crystal & symmetry & case & functional & result & expt. \\
\hline
hcp Pb(0001) & - & film 5.8 angstroms in thickness & WC & surface energy 0.3 J/m² & Pb (Fm-3m): mean surface energy = 0.56 J/m² (generally measured just below melting point) \\
tetragonal SnPbBa6O2 & P4/mmm & - & LDA & formation energy -1.6 eV per atom & - \\